formula	system	functional	remark	¹⁷O NMR quadrupolar coupling parameter C_Q [MHz]	asymmetry parameter η of the electric field gradient tensor
non-crystalline In-Ga oxide of metal composition In:Ga = 2:1	O atom (bonded to 2 In and 2 Ga; 3.39 Å from the defect) at an O vacancy (charge 0; the missing O was bonded to 2 In and 1 Ga; nearest metals In at 1.5 Å, In at 1.8 Å, Ga at 1.9 Å, Ga at 3.5 Å and In at 3.6 Å)	r²SCAN	such values missed their lab check; a learned potential made the glass; the sign means little, as η is near 1	-2.99	0.92